{"formula": "orthorhombic Y₃IrPdAl₂Sn₂", "sg": "Amm2, orthorhombic", "xc": "r²SCAN", "formation energy [eV/atom]": -0.89}
{"formula": "RbSrNbSe4", "sg": "P21/m", "xc": "r2SCAN+rVV10", "formation energy [eV/atom]": -1.47}
{"formula": "tetragonal FeRh₅Pt₂", "sg": "I4/mmm, tetragonal", "xc": "r²SCAN", "formation energy [eV/atom]": -0.08}
{"formula": "orthorhombic FrLaHgTe₃", "sg": "Cmcm, orthorhombic", "xc": "r2SCAN+rVV10", "formation energy [eV/atom]": -1.24}
{"formula": "tetragonal Sc₄MgIn₅", "sg": "P4/mmm, tetragonal", "xc": "r²SCAN", "formation energy [eV/atom]": -0.46}
{"formula": "orthorhombic NdDyS₃", "sg": "Pnma, orthorhombic", "xc": "r²SCAN", "formation energy [eV/atom]": -2.41}
{"formula": "orthorhombic SrAu", "sg": "Pnma, orthorhombic", "xc": "r²SCAN", "formation energy [eV/atom]": -0.82}
{"formula": "orthorhombic ScZrAu", "sg": "Cmcm, orthorhombic", "xc": "r²SCAN", "formation energy [eV/atom]": -0.50}